Computed values

thermal Ru ALD on Ru(0001) with [Ru(tmm)(p-cymene)] as precursor and H2 as co-reactant, doses: 10 Pa for 2 s then 100 Pa for 10 s, with 5 s purges, cymene: p-cymene, tmm: trimethylenemethane by a mean-field microkinetic model on r²SCAN+rVV10//rev-vdW-DF2 (worse than guessing on published processes) (remark: this model missed its lab check; the model has no sink for the precursor's carbon, so any that stays limits growth; self-limited growth, with solid C favoured) → net per-cycle Ru growth at 300 °C 0.41 atoms/nm²